Simulation summary

Within r²SCAN+rVV10, Ag5SbS4 (Cmc21) is found to have a formation energy of -0.17 eV per atom.
Within r²SCANh, CsAg(NO3)2 (C2/m) is found to have a static dielectric constant of 6.8.